Calculated properties

When the Zr_Nb defect in niobium iron antimonide [F-43m, #216] (doped with 25% zirconium) is calculated with LAK (remark: doubtful), the total spin moment ms of the cell is 1 μ_B and the largest single-site spin moment (m_max) is 0.981 μ_B.
We ran BLYP+D3(BJ) on the As_Se defect in Mg2SSe [P-4m2, #115] (1 of 8 replaced) and found that its total spin moment ms of the cell is 1 μ_B and its largest single-site spin moment (m_max) is 0.550 μ_B.
We ran PBEsol on the neutral V_Zr defect (site 2 of 2) in Zr2SiGeO8 [C2, #5] (24-atom host supercell) (remark: doubtful: it relaxed to a cell whose proportions differ from the given one's by over 8%) and found that its total spin moment ms of the cell is 3.998 μ_B and its largest single-site spin moment (m_max) is 0.637 μ_B.
We ran PBE on a neutral Sc vacancy in ScAlN2 [P4/mmm] (32-atom cell) (remark: doubtful: the moment doesn't fit the electron count, so bands are partly filled on this k-mesh) and found that its total spin moment ms of the cell is 0.526 μ_B and its largest single-site spin moment (m_max) is 0.091 μ_B.
We ran PBEsol on the neutral Sb_In defect in zinc-blende indium monoantimonide (32-atom host supercell) (remark: doubtful: the moment doesn't fit the electron count, so bands are partly filled on this k-mesh) and found that its total spin moment ms of the cell is 0.749 μ_B and its largest single-site spin moment (m_max) is 0.057 μ_B.
We ran RPBE on a neutral In vacancy (site 2 of 3) in InGaP2 [Pm] (24-atom cell) (remark: doubtful) and found that its total spin moment ms of the cell is 0.253 μ_B and its largest single-site spin moment (m_max) is 0.075 μ_B.
When the neutral v_O defect (2-fold site) in magnesium metavanadate [C2/m, #12] (27-atom host supercell) is calculated with r2SCAN, the total spin moment ms of the cell is 2 μ_B and the largest single-site spin moment (m_max) is 1.610 μ_B.
We ran HSE06+D3(BJ) on the Pb_Al defect (site 4 of 5) in GaAl5As6 [Cm, #8] (doped with 6.67% lead) and found that its total spin moment ms of the cell is 1 μ_B and its largest single-site spin moment (m_max) is 0.091 μ_B.
We ran vdW-DF-cx on the Zn_Ga defect (site 2 of 2) in MgGa2GeN4 [I-4, #82] (1 of 10 replaced) (remark: doubtful: a missing or small moment may come from starting with too little spin, or none) and found that its total spin moment ms of the cell is 0.000 μ_B and its largest single-site spin moment (m_max) is 0.000 μ_B.
We ran r2SCAN on the neutral V_Ti defect (site 1 of 2) in ZrTi3O8 [C222, #21] (36-atom host supercell) and found that its total spin moment ms of the cell is 0.000 μ_B and its largest single-site spin moment (m_max) is 0.618 μ_B.
We ran PBE on the Cu_Zn defect (site 1 of 2) in MgZnO2 [P3m1, #156] (1 of 8 replaced) and found that its total spin moment ms of the cell is 1.001 μ_B and its largest single-site spin moment (m_max) is 0.573 μ_B.
We ran LDA on the Sn_As defect (site 3 of 3) in Al2PAs [Cm, #8] (doped with 8.33% tin) (remark: doubtful) and found that its total spin moment ms of the cell is 0.500 μ_B and its largest single-site spin moment (m_max) is 0.143 μ_B.